Computed values

Au2BiEr5(110) surface (I4/mcm, #140), 2 Er termination above Au
functional: r2SCAN
work function φ: 3.15 eV

Pt2ZnAl (P4/mmm), (102) surface, ending in Pt2ZnAl over Pt2ZnAl
functional: r2SCAN
work function φ: 4.95 eV

CoMg2Y(010) surface (P-1, #2), Mg termination above MgCo
functional: r2SCAN
work function φ: 3.78 eV

scandium trialuminide(10-11) surface (R-3m, #166), Sc termination above Al
functional: r2SCAN
work function φ: 3.98 eV

Cu8O7(100) surface (Cm, #8), O termination above 4 Cu
functional: r2SCAN
work function φ: 5.14 eV

BiInS2(0001) surface (R-3m, #166), half a plane of S termination above In
functional: r2SCAN+rVV10
work function φ: 5.09 eV

antiperovskite IrMn3N(100) surface (Pm-3m, #221), Mn2N termination above MnIr
functional: r2SCAN
work function φ: 3.50 eV

GeZr3(001) surface (P42/n, #86), Zr (out of ZrGe) termination above Ge (out of ZrGe), Zr, Zr, Zr, Zr, ZrGe, ZrGe and Zr
functional: r2SCAN
work function φ: 3.79 eV